At the r²SCAN level, AgCu$_{7}$ (space group P4/mmm, no. 123) shows a lattice parameter a of 2.618 Å, a unit-cell edge length c of 14.25 Å, a density ρ of 9.397 g/cc, a mean nearest-neighbor separation of 2.524 Å and a shortest interatomic contact of 2.510 Å. At the optB88-vdW level, the (11-20) surface of delafossite ScAgO2 (space group R-3m) (9.6 Å film) shows an electron affinity χ of 3.03 eV. According to GAM, HfZrNi2Ge4 (space group P4mm) has a DOS within ~0.4 eV of E$_{F}$ of 0.590 states/eV per atom. According to r²SCAN+SOC, aluminum on the tin site ($\mathrm{Al_{Sn}}$) in RhSn$_{2}$ (space group Fm$\bar{3}$m, no. 225) (substitution level 1/16) has a DOS within ~0.4 eV of E$_{F}$ of 0.394 states/eV per atom. According to LDA, a free-standing 2D crystal of CaPS$_{3}$ (space group C2/m, no. 12) (2-layer) has an E$_{vac}$ − E$_{VBM}$ of 6.94 eV. At the vdW-DF2 level, a neutral native silver interstitial ($\mathrm{Ag_{i}}$) in AgNiSr$_{3}$ (space group P$\bar{1}$, no. 2) (30-atom supercell, elemental reference states) (remark: doubtful: it includes the strain energy of another functional's geometry) shows a defect formation enthalpy ΔH$_{f}$ of -0.37 eV. At the r²SCAN level, iron on the iridium site ($\mathrm{Fe_{Ir}}$) in Ge$_{3}$IrLa$_{2}$ (space group Fmmm, no. 69) (substitution level 1/4) shows a substitutional energy of 1.60 eV. At the HSEsol level, GeLi$_{2}$O$_{5}$V (space group P4/nmm, no. 129) (remark: doubtful) shows a calculated largest energy gap near the Fermi level of 3.337 eV. At the HISS level, a (11$\bar{2}$0) slab of Al$_{2}$Ga$_{2}$NP$_{3}$ (space group R3m, no. 160) (3.7 Å thick layer) (remark: doubtful: it includes the strain energy of another functional's geometry) shows a surface energy of 0.48 J/m². According to r²SCAN, a neutral molybdenum monovacancy ($\mathrm{V_{Mo}}$) (site 3 of 3) in a sheet of Mo$_{3}$NbS$_{8}$ (36-atom supercell, elemental reference states) has a defect formation enthalpy ΔH$_{f}$ of 6.85 eV. At the HSE level, strontium on the barium site ($\mathrm{Sr_{Ba}}$) in Ba$_{2}$CuPd$_{4}$Sn$_{3}$ (space group P$\bar{4}$m2, no. 115) (substitution level 1/8) shows a substitutional energy of -0.04 eV. At the GGA-PBEsol level, a slab model of the (001) surface of Se$_{2}$Ti (film thickness ~8 Å) shows an E$_{vac}$ − E$_{F}$ of 5.40 eV.